Computed values

* fluorinated α-Al2O3 (0001) surface with an F coverage of 15.3 nm⁻², ligand transfer F* + Al(CH3)3 → CH3* + AlF(CH3)2, which hands CH3 to a top Al atom (originally bonded to 3 O and 3 F; already with 1 CH3 in place of as many F), 1.37 nm² cell: transition-state theory on rev-vdW-DF2//r2SCAN+rVV10 (remark: r2SCAN+rVV10 missed its lab check on barriers; a surface atom is also pulled from its site; other bonds change too; the products lie above the transition state) log10 of the first-order rate constant in s⁻¹ for reaction of the adsorbed reactant at 150 °C -11.5, log10 of the first-order rate constant in s⁻¹ for reaction of the adsorbed reactant at 250 °C -6.8, log10 of the first-order rate constant in s⁻¹ for reaction of the adsorbed reactant at 350 °C -3.7
* clean InP(110), reaction Zn(C2H5)2(g) → ZnC2H5* + C2H5* (dissociative adsorption; ZnC2H5 goes to the P atom and C2H5 to the In atom) at two bonded surface atoms (bare In and bare P), 1.47 nm² cell: transition-state theory on HSE06-D3(BJ)//r2SCAN+rVV10 (remark: r2SCAN+rVV10 missed its lab check on barriers; a lower path may exist) log10 of the first-order rate constant in s⁻¹ for barrier crossing from the adsorbed state at 400 °C 10.5, log10 of the first-order rate constant in s⁻¹ for barrier crossing from the adsorbed state at 550 °C 10.9, log10 of the first-order rate constant in s⁻¹ for barrier crossing from the adsorbed state at 700 °C 11.2
* a-SiO2 surface, F surface density 4.1 nm⁻², etch step (*O)2SiF2 + Cl(g) → (*O)SiClF2 + *O• (Cl• breaking the Si-O back bond, from the Si side), at a site where one Si atom starts bonded to F at 1.56, F at 1.58, O at 1.60, O at 1.61 Å, 1.45 nm² cell: transition-state theory on HSE06-D3(BJ)//r2SCAN+rVV10 with a ωB97M-V cluster correction (remark: r2SCAN+rVV10 missed its lab check on barriers; a lower path may exist; one patch of a glass that a learned potential made; one site of one small amorphous model; semilocal DFT tends to lower or remove radicals' barriers; the surface is metastable, as it has a lower form) log10 of the first-order rate constant in s⁻¹ for reaction of the adsorbed reactant at 25 °C -19.9, log10 of the first-order rate constant in s⁻¹ for reaction of the adsorbed reactant at 250 °C -6.1
* hydroxylated rutile SnO2(110), with 4.7 terminal OH and 4.7 bridging OH per nm², reaction O-H* + O-SnI3* → (O)2SnI2* + HI (later ligand exchange; following O-H* + SnI4 → O-SnI3* + HI; the grafted Sn is bonded to one O and one OH of the surface), 1.29 nm² cell: transition-state theory on rev-vdW-DF2//r2SCAN+rVV10 (remark: r2SCAN+rVV10 missed its lab check on barriers; a lower path may exist; sensitive to the slab's thickness; the products lie above the transition state; the saddle may be that of another motion) log k (base 10, s⁻¹), 100 °C 0.2, log k (base 10, s⁻¹), 200 °C 3.0, log k (base 10, s⁻¹), 300 °C 4.8, log k (base 10, s⁻¹), 400 °C 6.0
* β-Si3N4(0001) with 6.0 NH2 and 6.0 NH per nm², reaction Si-N-H* + Si2Cl6 → Si-N-Si(SiCl3)Cl2* + HCl (next cycle's ligand exchange; following N-H* + SiCl4 → N-SiCl3* + HCl and then N-SiCl3* + NH3 → N-SiCl2(NH2)* + HCl and then N-SiCl2(NH2)* + NH3 → N-SiCl(NH2)2* + HCl and then N-SiCl(NH2)2* + NH3 → N-Si(NH2)3* + HCl; the grafted Si is bonded to one NH of the surface; SiCl3 = trichlorosilyl), 1.50 nm² cell: transition-state theory on HSE06-D3(BJ)//r2SCAN+rVV10 (remark: r2SCAN+rVV10 missed its lab check on barriers; the products lie above the transition state) log10 of the first-order rate constant in s⁻¹ for barrier crossing from the adsorbed state at 100 °C 10.5, log10 of the first-order rate constant in s⁻¹ for barrier crossing from the adsorbed state at 200 °C 11.2, log10 of the first-order rate constant in s⁻¹ for barrier crossing from the adsorbed state at 300 °C 11.7, log10 of the first-order rate constant in s⁻¹ for barrier crossing from the adsorbed state at 400 °C 12.0
* otherwise bare Ge(001)-(2×1), reaction Br* + H* → HBr(g) (recombinative desorption) at the two atoms of one dimer (Ge-Br and Sn-H), 2.56 nm² cell: transition-state theory on rev-vdW-DF2//r2SCAN+rVV10 (remark: r2SCAN+rVV10 missed its lab check on barriers; the products lie above the transition state) log k (base 10, s⁻¹), 300 °C 2.9, log k (base 10, s⁻¹), 400 °C 4.4, log k (base 10, s⁻¹), 500 °C 5.5
* otherwise bare Ge(001)-(2×1), reaction SiHCl2* → SiCl2* + H* (decomposition of an adsorbed fragment; the group's H moves to a surface Ge atom that is bonded to its site, and its Si atom bonds to a surface Ge atom that is bonded to its site) at neighbouring atoms of two dimers in one row (Ge-SiHCl2 and Ge-H), 2.56 nm² cell: transition-state theory on HSE06-D3(BJ)//r2SCAN+rVV10 (remark: r2SCAN+rVV10 missed its lab check on barriers; the reference surface relaxed to a lower form) log k (base 10, s⁻¹), 300 °C 5.7, log k (base 10, s⁻¹), 400 °C 6.8, log k (base 10, s⁻¹), 500 °C 7.5
* hydroxylated bixbyite In2O3(111), OH_br density = 3.4 nm⁻² (br = bridging), reaction O-H* + InMe2(dmp) → O-InMe2* + NMe2Pr (first ligand exchange; dmp = 3-dimethylaminopropyl), 1.78 nm² cell: transition-state theory on r2SCAN+rVV10 (remark: this method missed its lab check on barriers; a higher saddle may lie on the way) log₁₀ of the first-order rate constant for reaction from the adsorbed state, in s⁻¹, at 100 °C 2.6, log₁₀ of the first-order rate constant for reaction from the adsorbed state, in s⁻¹, at 200 °C 4.7, log₁₀ of the first-order rate constant for reaction from the adsorbed state, in s⁻¹, at 300 °C 6.0, log₁₀ of the first-order rate constant for reaction from the adsorbed state, in s⁻¹, at 400 °C 6.9
* Si(100)-(2×1), with one H on each dimer atom, etch step (*Si)2(*SiH)Si(NH2) + HCl(g) → (*Si)2SiCl(NH2) + *SiH2 (HCl breaking the Si-Si dimer bond), 1.18 nm² cell: transition-state theory on HSE06-D3(BJ)//r2SCAN+rVV10 (remark: r2SCAN+rVV10 missed its lab check on barriers; a higher saddle may lie on the way; a proton is already shared or passed in the adsorbed state) base-10 logarithm of the first-order rate constant in s⁻¹ for reaction of the adsorbed reactant at 25 °C -10.3, base-10 logarithm of the first-order rate constant in s⁻¹ for reaction of the adsorbed reactant at 250 °C -0.1, base-10 logarithm of the first-order rate constant in s⁻¹ for reaction of the adsorbed reactant at 600 °C 5.5
* slab of Si0.5Ge0.5(100) with OH and H bonded to the Si and Ge atoms of each dimer, respectively, on alternating sides of the row, etch step (*Ge)2(*GeH)Si(OH) + H2O(g) + H2O(g) → (*Ge)2Si(OH)2 + *GeH2 + H2O(g) (H2O breaking the Si-Ge dimer bond, with a second H2O as the proton's relay), at the Si that starts bonded to O at 1.66, Ge at 2.39, Ge at 2.39 and Ge at 2.46 Å, whose 2.46 Å bond breaks, 1.22 nm² cell: transition-state theory on HSE06-D3(BJ)//r2SCAN+rVV10 (remark: r2SCAN+rVV10 missed its lab check on barriers; a higher saddle may lie on the way; one random arrangement of the alloy) base-10 logarithm of the first-order rate constant in s⁻¹ for reaction of the adsorbed reactant at 25 °C -7.4, base-10 logarithm of the first-order rate constant in s⁻¹ for reaction of the adsorbed reactant at 250 °C 0.3, base-10 logarithm of the first-order rate constant in s⁻¹ for reaction of the adsorbed reactant at 600 °C 4.3
* bare Rh(111), reaction Me* → CH2* + H* (ligand's decomposition on a metal; following CH4 → Me* + H), 0.99 nm² cell: transition-state theory on r2SCAN+rVV10 (remark: r2SCAN+rVV10's magnetism here may be an artefact) log10 k_IS→TS (k in s⁻¹, IS = start of the path) at 100 °C 8.7, log10 k_IS→TS (k in s⁻¹, IS = start of the path) at 200 °C 9.6, log10 k_IS→TS (k in s⁻¹, IS = start of the path) at 300 °C 10.2, log10 k_IS→TS (k in s⁻¹, IS = start of the path) at 400 °C 10.6
* otherwise clean InSb(110) surface, reaction C2H5* + H* → C2H6(g) (recombinative desorption) at two bonded surface atoms (In-C2H5 and Sb-H), 1.80 nm² cell: transition-state theory on r2SCAN+rVV10 (remark: this method missed its lab check on barriers) log k (base 10, s⁻¹), 300 °C 2.5, log k (base 10, s⁻¹), 400 °C 4.1, log k (base 10, s⁻¹), 500 °C 5.2
* (0001) facet of LaF3, ligand transfer F* + ZrCl4 → Cl* + ZrFCl3, which hands Cl to a top La atom (originally bonded to 9 F), 1.33 nm² cell: transition-state theory on HSE06-D3(BJ)//r2SCAN+rVV10 (remark: r2SCAN+rVV10 missed its lab check on barriers; a higher saddle may lie on the way; a lower path may exist; the products lie above the transition state) log10 of the first-order rate constant in s⁻¹ for reaction of the adsorbed reactant at 150 °C 6.6, log10 of the first-order rate constant in s⁻¹ for reaction of the adsorbed reactant at 250 °C 7.7, log10 of the first-order rate constant in s⁻¹ for reaction of the adsorbed reactant at 350 °C 8.4
* amorphous InGaZnO4 with 6.9 OH/nm², reaction O-WCl4* + H2O → O-WCl3(OH)* + HCl (co-reactant's ligand exchange; following O-H* + WCl5 → O-WCl4* + HCl; the grafted W is bonded to one O and one OH of the surface), 1.16 nm² cell: transition-state theory on r2SCAN+rVV10 (remark: this method missed its lab check on barriers; a higher saddle may lie on the way; a lower path may exist; one patch of a glass that a learned potential made; the barrier may be largely the molecule's release from another site; the products lie above the transition state; the reference surface relaxed to a lower form; the starting fragment isn't quite the equation's) log₁₀ of the first-order rate constant for reaction from the adsorbed state, in s⁻¹, at 400 °C 3.3
* hydroxylated m-HfO2(001) with 7.6 bridging OH per nm², reaction O-H* + O-InMe2* → (O)2InMe* + CH4 (later ligand exchange; following O-H* + InMe3 → O-InMe2* + CH4; the grafted In is bonded to two O of the surface), 1.06 nm² cell: transition-state theory on RPBE//r2SCAN+rVV10 (remark: r2SCAN+rVV10 missed its lab check on barriers) log10 of the first-order rate constant for barrier crossing in 1/s at 100 °C 1.4, log10 of the first-order rate constant for barrier crossing in 1/s at 200 °C 4.1, log10 of the first-order rate constant for barrier crossing in 1/s at 300 °C 5.8, log10 of the first-order rate constant for barrier crossing in 1/s at 400 °C 7.0
* otherwise clean GaP(110), reaction In(CH3)2* → InCH3* + CH3* (decomposition of an adsorbed fragment; the group's CH3 moves to a surface Ga atom that is three or more bonds from its site, and its In atom bonds to a surface Ga atom that is three or more bonds from its site) at two bonded surface atoms (Ga-CH3 and P-In(CH3)2), 1.25 nm² cell: transition-state theory on ωB97M-V//r2SCAN+rVV10 (remark: r2SCAN+rVV10 missed its lab check on barriers) log k (base 10, s⁻¹), 400 °C 7.3, log k (base 10, s⁻¹), 550 °C 8.1, log k (base 10, s⁻¹), 700 °C 8.7
* hydroxylated m-ZrO2(-111) with 4.5 bridging OH groups per nm², reaction O-H* + AlMe2Cl → O-AlMeCl* + CH4 (first ligand exchange), 1.33 nm² cell: transition-state theory on ωB97M-V//r2SCAN+rVV10 (remark: r2SCAN+rVV10 missed its lab check on barriers; a lower path may exist) log₁₀ of the first-order rate constant for reaction from the adsorbed state, in s⁻¹, at 100 °C 1.6, log₁₀ of the first-order rate constant for reaction from the adsorbed state, in s⁻¹, at 200 °C 3.8, log₁₀ of the first-order rate constant for reaction from the adsorbed state, in s⁻¹, at 300 °C 5.3, log₁₀ of the first-order rate constant for reaction from the adsorbed state, in s⁻¹, at 400 °C 6.4
* otherwise clean InAs(110) surface, reaction Cl* + H* → HCl(g) (recombinative desorption) at two bonded surface atoms (In-Cl and As-H), 1.57 nm² cell: transition-state theory on HSE06-D3(BJ)//r2SCAN+rVV10 (remark: r2SCAN+rVV10 missed its lab check on barriers) log k (base 10, s⁻¹), 400 °C 3.7, log k (base 10, s⁻¹), 550 °C 5.4, log k (base 10, s⁻¹), 700 °C 6.6
* amorphous Si2N2O with 1.7 NH2, 3.4 OH and 3.4 NH per nm², etch step (*NH)(*O)SiF2 + HF(g) + H2O(g) → (*O)SiF3···*NH2 + H2O(g) (HF adding across the Si-N back bond, with H2O as the proton's relay; once the site has reacted with 1 HF), at the Si that starts bonded to F at 1.58, F at 1.60, O at 1.62 and N at 1.68 Å, 1.18 nm² cell: transition-state theory on HSE06-D3(BJ)//r2SCAN+rVV10 (remark: r2SCAN+rVV10 missed its lab check on barriers; a higher saddle may lie on the way; a lower path may exist; its edge-sharing tetrahedra may be unusually reactive; one patch of a glass that a learned potential made; one site of one small amorphous model; the surface is metastable, as it has a lower form) base-10 logarithm of the first-order rate constant in s⁻¹ for reaction of the adsorbed reactant at 25 °C -18.8, base-10 logarithm of the first-order rate constant in s⁻¹ for reaction of the adsorbed reactant at 250 °C -5.9, base-10 logarithm of the first-order rate constant in s⁻¹ for reaction of the adsorbed reactant at 600 °C 0.9
* bare Al(111), reaction SiHMe3 → SiMe3* + H* (dissociative adsorption), 1.10 nm² cell: transition-state theory on r2SCAN+rVV10 (remark: this method missed its lab check on barriers) log₁₀ of the first-order rate constant for reaction from the adsorbed state, in s⁻¹, at 300 °C 6.1, log₁₀ of the first-order rate constant for reaction from the adsorbed state, in s⁻¹, at 400 °C 7.0
* θ-phase TaN(0001) with one monolayer of NH occupying the lattice sites of the next N layer, reaction N-TaCl4* + H → N-TaCl3* + HCl (ligand's removal by a hydrogen atom; following N-H* + TaCl5 → N-TaCl4* + HCl; the grafted Ta is bonded to one N of the surface), 0.89 nm² cell: transition-state theory on r2SCAN+rVV10 (remark: not checked against measurements) log₁₀ of the first-order rate constant for reaction from the adsorbed state, in s⁻¹, at 100 °C 10.0
* otherwise clean GaAs(110) surface, reaction CH3* → CH2* + H* (decomposition of an adsorbed fragment; the group's H moves to a surface Ga atom that is two bonds from its site, and its C atom bonds to a surface As atom that is bonded to its site) at two bonded surface atoms (Ga-CH3 and As-H), 1.35 nm² cell: transition-state theory on RPBE//r2SCAN+rVV10 (remark: r2SCAN+rVV10 missed its lab check on barriers) log k (base 10, s⁻¹), 400 °C -10.0, log k (base 10, s⁻¹), 550 °C -5.8, log k (base 10, s⁻¹), 700 °C -2.9
* otherwise H-covered diamond(001)-2×1, reaction SiH3* → SiH2* + H* (decomposition of an adsorbed fragment; the group's H moves to a surface C atom that is bonded to its site) at the two atoms of one dimer (C-SiH3 and bare C), 1.01 nm² cell: transition-state theory on ωB97M-V//r2SCAN+rVV10 (remark: r2SCAN+rVV10 missed its lab check on barriers) log k (base 10, s⁻¹), 700 °C 7.5, log k (base 10, s⁻¹), 900 °C 8.4, log k (base 10, s⁻¹), 1100 °C 9.1
* amorphous Ta2O5 with 4.7 OH/nm², reaction O-H* + AlMe2(OiPr) → O-AlMe(OiPr)* + CH4 (first ligand exchange), 1.27 nm² cell: transition-state theory on r2SCAN+rVV10 (remark: this method missed its lab check on barriers; one patch of a glass that a learned potential made) log₁₀ of the first-order rate constant for reaction from the adsorbed state, in s⁻¹, at 100 °C 4.2, log₁₀ of the first-order rate constant for reaction from the adsorbed state, in s⁻¹, at 200 °C 5.7, log₁₀ of the first-order rate constant for reaction from the adsorbed state, in s⁻¹, at 300 °C 6.8, log₁₀ of the first-order rate constant for reaction from the adsorbed state, in s⁻¹, at 400 °C 7.5
* otherwise clean In0.5Ga0.5As(110), reaction H* + H* → H2(g) (recombinative desorption) at two bonded surface atoms (Ga-H and As-H), 1.46 nm² cell: transition-state theory on HSE06-D3(BJ)//r2SCAN+rVV10 (remark: r2SCAN+rVV10 missed its lab check on barriers; a higher saddle may lie on the way; one random arrangement of the alloy) log k (base 10, s⁻¹), 400 °C 3.2, log k (base 10, s⁻¹), 550 °C 5.0, log k (base 10, s⁻¹), 700 °C 6.3
* adsorbate-free wurtzite ZnO(10-10), ligand transfer O* + POCl3 → O-POCl2* + Cl*, which hands Cl to a top Zn atom (originally bonded to 3 O), 1.34 nm² cell: transition-state theory on rev-vdW-DF2//r2SCAN+rVV10 (remark: not checked against measurements) log10 of the first-order rate constant in s⁻¹ for reaction of the adsorbed reactant at 150 °C 9.6, log10 of the first-order rate constant in s⁻¹ for reaction of the adsorbed reactant at 250 °C 10.1, log10 of the first-order rate constant in s⁻¹ for reaction of the adsorbed reactant at 350 °C 10.4
* bare Cu(111), reaction NH2* → NH* + H* (ligand's decomposition on a metal; following NH3 → NH2* + H), 0.88 nm² cell: transition-state theory on r2SCAN+rVV10 (remark: not checked against measurements) log k (base 10, s⁻¹), 100 °C -3.8, log k (base 10, s⁻¹), 200 °C -0.3, log k (base 10, s⁻¹), 300 °C 2.1, log k (base 10, s⁻¹), 400 °C 3.7